Computed values

bixbyite indium(III) oxide, complex of a Mg-on-In substitution and a vacant O site, charge +2, spin 1/2, on the In site with 6 O at a mean 2.19 Å, about C1 symmetry, nucleus: In with 6 O at 2.11 to 2.27 Å, 2.27 Å from the atom with the most spin by r2SCAN on HSE06 geometries => quadrupolar coupling constant C_Q of ¹¹⁵In 154 MHz, ∫(ρ↑ − ρ↓) dV over the atom's Voronoi cell -0.005 electrons